Task: estimate the r2SCAN+rVV10 result for Pb9Cl2O8F16 (R-3, No. 148) (remark: without LO-TO splitting).
Answer: maximum zone-center phonon frequency (no LO-TO splitting) 1108 cm⁻¹

Task: estimate the r²SCAN result for CaScO4B (Pnma, No. 62) (remark: without LO-TO splitting).
Answer: maximum zone-center phonon frequency (no LO-TO splitting) 1363 cm⁻¹

Q: What does r2SCAN+rVV10 give for SnInO2F (P4mm, No. 99) (remark: without LO-TO splitting)?
A: The maximum zone-center phonon frequency (no LO-TO splitting) is 607 cm⁻¹.

Task: estimate the r2SCAN+U result for CrGaMn2O6 (P1, No. 1) (remark: without LO-TO splitting).
Answer: maximum zone-center phonon frequency (no LO-TO splitting) 660 cm⁻¹

Task: estimate the r²SCAN result for CaHfO3 (Cmcm) (remark: has imaginary modes; without LO-TO splitting).
Answer: maximum zone-center phonon frequency (no LO-TO splitting) 817 cm⁻¹

Task: estimate the r²SCAN result for LiEu2CN2Br3 (Fd-3m, No. 227) (remark: without LO-TO splitting).
Answer: maximum zone-center phonon frequency (no LO-TO splitting) 2125 cm⁻¹

Q: What does r²SCAN give for B2 RuTi (Pm-3m, No. 221) (remark: without LO-TO splitting)?
A: The maximum zone-center phonon frequency (no LO-TO splitting) is 227 cm⁻¹.

Task: estimate the r²SCAN result for IrInBa4O8 (Cmmm, No. 65) (remark: without LO-TO splitting).
Answer: maximum zone-center phonon frequency (no LO-TO splitting) 715 cm⁻¹

Task: estimate the r2SCAN+rVV10 result for ZnMnAl4Se8 (P-4) (remark: without LO-TO splitting).
Answer: maximum zone-center phonon frequency (no LO-TO splitting) 395 cm⁻¹

Task: estimate the r²SCAN result for RuMgK2H6 (P-3m1, No. 164) (remark: without LO-TO splitting).
Answer: maximum zone-center phonon frequency (no LO-TO splitting) 1724 cm⁻¹

Q: What does r²SCAN give for GaNaGe2O6 clinopyroxene (remark: without LO-TO splitting)?
A: The maximum zone-center phonon frequency (no LO-TO splitting) is 929 cm⁻¹.

Task: estimate the r²SCAN result for Ge5Se6 (C2/m, No. 12) (remark: has imaginary modes; without LO-TO splitting).
Answer: maximum zone-center phonon frequency (no LO-TO splitting) 211 cm⁻¹